DFT results

Crystal, Space group, System, Functional, Remark, Result
W₂TiS₅Te, #8, +0.5% biaxial strain parallel to (001), rev-vdW-DF2, -, E(ε) − E(0) 0.333 meV/atom; avg. in-plane stress (+ = tension) 0.523 GPa
Ba₅YC₆, #12, -, MACE-MPA-0 (machine-learned potential), -, frequency of the lowest Γ-point optical mode (negative values denote imaginary frequencies) 40.33 cm^-1
RuAu₅, #12, -, DFT-HSE06, -, formation energy 0.25 eV/atom
CuAg₃Zn₂Si₂S₈, #1, -, TASK, -, calculated minimum direct band gap 2.515 eV
InGeTe2, P4/mmm, -, mBEEF, -, average volume per atom 27.6 Å³/atom
Zr₆MnSn₂, #189, -, PET-OMat-S (machine-learned potential), -, average volume per atom 21.6 Å³/atom
Ca₂Se₃, #2, -, rMS-RPBEl, -, average volume per atom 27.7 Å³/atom
TiVSnS₆, #146, -, DFT-r2SCAN, -, average DOS within approximately ±0.2 eV of the Fermi level 0.311 states/eV per atom
AgBi2F8, C2/m, -, DFT (LDA), doubtful: it includes the strain energy of another functional's geometry, formation energy -2.21 eV/atom
Mg₂CdZnTe₄, #8, -, DFT-HSE06, -, calculated minimum direct band gap 2.371 eV
Cs₂PbTe₂, #72, -, N12-SX, -, calculated minimum direct band gap 2.112 eV
CdZnTe2, P-4m2, +2% uniaxial strain along [110], DFT-HSE06, -, ⟨ε_⊥⟩ -0.730 %